Simulation summary

Within r2SCAN ΔSCF, interstitial Ga in zinc-blende GaAs in F-43m (charge +1, atom: As with 5 Ga at 2.46 to 2.88 Å, 2.9 Å from the defect) (remark: such values missed their lab check; one k-point can split like atoms by about 0.3 eV) is found to have an As 3d binding energy shift with respect to the pristine bulk of 0.28 eV, an initial-state component of the arsenic 3d XPS chemical shift, referenced to the defect-free host of 0.39 eV and a final-state contribution to the As 3d core-level shift relative to the perfect crystal of -0.11 eV. An As atom (bonded to 2 Ga at 2.42 to 2.49 Å and 2 In at 2.64 to 2.66 Å; 4.0 Å from the defect's centre; 7.8 Å into the In0.5Ga0.5As from the interface) at an As vacancy (charge +1; 7.9 Å into the In0.5Ga0.5As from the interface) in a stack of Al2O3 on cation-terminated In0.5Ga0.5As(001) was studied in HSE06 ΔSCF (remark: atoms' shifts narrowly missed their lab check; one small model of the interface; the alloy is an ordered stand-in), where its As 3d binding energy shift referenced to the average in the interior of defect-free In$_{0.5}$Ga$_{0.5}$As equals 0.41 eV. An arsenic monovacancy in zinc-blende AlAs in No. 216 (charge +3, atom: As with 4 Al at 2.39 to 2.51 Å, 4.1 Å from the defect) was studied in r2SCAN ΔSCF (remark: such values missed their lab check), where its As 3d binding energy shift with respect to the pristine bulk equals 1.02 eV, its initial-state component of the arsenic 3d XPS chemical shift, referenced to the defect-free host equals 1.04 eV and its final-state contribution to the As 3d core-level shift relative to the perfect crystal equals -0.02 eV. Within HSE06 ΔSCF, an As atom (bonded to 4 Ga at 2.45 to 2.46 Å; 7.6 Å into the GaAs from the interface) in a stack of Ga-terminated GaAs(001) capped with Al$_{2}$O$_{3}$ (remark: atoms' shifts narrowly missed their lab check; one small model of the interface) is found to have a ΔE$_{B}$(As 3d) referenced to the average line position inside the GaAs of -0.01 eV. Within PBEsol ΔSCF on r2SCAN geometries, an arsenic substitutional paired with a selenium substitutional in Si-I (charge +1, atom: As with 3 Si at 2.37 to 2.38 Å, part of the defect) (remark: such values missed their lab check; one k-point can split like atoms by about 0.3 eV) is found to have an As 3d core-level binding energy shift relative to substitutional As on the Si site in charge state +1 of -1.00 eV. Within r2SCAN ΔSCF, an arsenic substitutional paired with an oxygen substitutional in diamond (C) (charge +1, atom: As with 1 O at 1.77 Å and 4 C at 1.78 to 2.20 Å, part of the defect) (remark: such values missed their lab check) is found to have an As 3d core-level binding energy shift relative to substitutional As on the C site in charge state +1 of -0.18 eV, an initial-state term of ΔE$_{B}$(As 3d) (reference: As on the C site, defect charge +1) of 0.17 eV and an As 3d XPS shift due to final-state effects (referenced to arsenic substituting for carbon in the +1 charge state) of -0.35 eV. Arsenic at the silicon position paired with tin at the silicon position in α-quartz SiO$_{2}$ (charge +1, atom: As with 4 O at 1.67 to 1.69 Å, part of the defect) was studied in HSE06 ΔSCF on r2SCAN geometries (remark: such values missed their lab check), where its As 3d core-level binding energy shift relative to substitutional As on the Si site in charge state +1 equals -0.31 eV. An As atom (bonded to 4 Ga at 2.45 to 2.46 Å; 9.2 Å into the GaAs from the interface) in a stack of Al$_{0.25}$Ga$_{0.75}$As/GaAs(001) with the Al$_{0.25}$Ga$_{0.75}$As coherently strained to the substrate was studied in HSE06 ΔSCF (remark: atoms' shifts narrowly missed their lab check; one small model of the interface; the alloy is an ordered stand-in), where its ΔE$_{B}$(As 3d) referenced to the average line position inside the GaAs equals 0.00 eV. An As atom (bonded to 4 Ga at 2.46 Å; 9.2 Å into the GaAs from the interface) in a stack of AlAs/GaAs(001) with the AlAs coherently strained to the substrate was studied in r2SCAN ΔSCF on HSE06 geometries (remark: atoms' shifts narrowly missed their lab check; one small model of the interface), where its ΔE$_{B}$(As 3d) referenced to the average line position inside the GaAs equals 0.00 eV. Within PBEsol ΔSCF on r2SCAN geometries, arsenic at the aluminum position in corundum (Al$_{2}$O$_{3}$) (charge 0, atom: As with 6 O at 2.03 to 2.14 Å, part of the defect) (remark: such values missed their lab check) is found to have an As 3d core-level binding energy shift relative to substitutional As on the Al site in charge state +2 of -2.57 eV. Zinc at the boron position in c-BAs (charge -1, atom: As with 3 B at 2.05 Å and 1 Zn at 2.27 Å, 2.3 Å from the defect) was studied in r2SCAN ΔSCF (remark: such values missed their lab check), where its As 3d binding energy shift with respect to the pristine bulk equals -1.11 eV, its initial-state component of the arsenic 3d XPS chemical shift, referenced to the defect-free host equals -1.10 eV and its final-state contribution to the As 3d core-level shift relative to the perfect crystal equals -0.01 eV. As on O's site in β-Ga2O3 in C2/m (charge -1, on the O site with 3 Ga at 1.84 to 1.94 Å, atom: As with 5 Ga at 2.25 to 2.73 Å and 4 O at 2.82 to 2.85 Å, part of the defect) was studied in PBEsol ΔSCF on r2SCAN geometries (remark: such values missed their lab check), where its As 3d core-level binding energy shift relative to substitutional As on the Ga site in charge state +2 equals -6.13 eV. Arsenic at the nitrogen position paired with boron at the gallium position in wurtzite GaN (charge 0, atom: As with 1 B at 2.02 Å and 3 Ga at 2.28 Å, part of the defect) was studied in r2SCAN ΔSCF (remark: such values missed their lab check), where its As 3d core-level binding energy shift relative to substitutional As on the Ga site in charge state +2 equals -5.06 eV, its initial-state term of ΔE$_{B}$(As 3d) (reference: As on the Ga site, defect charge +2) equals -5.13 eV and its As 3d XPS shift due to final-state effects (referenced to arsenic substituting for gallium in the +2 charge state) equals 0.07 eV. Sulfur at the arsenic position in CuAu-I ordered InGaAs$_{2}$ (In and Ga in alternate (001) planes (the real alloy is mostly random), charge +1, atom: As with 2 Ga at 2.48 Å and 2 In at 2.61 to 2.64 Å, 4.1 Å from the defect) was studied in HSE06 ΔSCF on r2SCAN geometries (remark: such values missed their lab check; one k-point can split like atoms by about 0.3 eV), where its As 3d binding energy shift with respect to the pristine bulk equals 0.28 eV. An As atom (bonded to 4 In at 2.61 to 2.89 Å; 1.9 Å into the InAs from the interface) in a stack of In-terminated InAs(001) capped with HfO$_{2}$ was studied in HSE06 ΔSCF (remark: atoms' shifts narrowly missed their lab check; one small model of the interface), where its ΔE$_{B}$(As 3d) referenced to the average line position inside the InAs equals -0.14 eV. Within PBEsol ΔSCF on r2SCAN geometries, As on O's site in monoclinic ZrO2 in P21/c (charge -1, on the O site with 3 Zr at 2.05 to 2.16 Å, atom: As with 5 Zr at 2.46 to 3.08 Å and 8 O at 2.75 to 3.11 Å, part of the defect) (remark: such values missed their lab check) is found to have an As 3d core-level binding energy shift relative to substitutional As on the Zr site in charge state +1 of -5.69 eV.